Computed values

crystal & symmetry & theory & density [g/cm³] & energy above competing phases [meV/atom] & cohesive energy [eV/atom] \\
\hline
Zr$_{3}$O$_{3}$N$_{2}$ & No. 63 & r2SCAN meta-GGA & 5.06 & 7 & 7.28 \\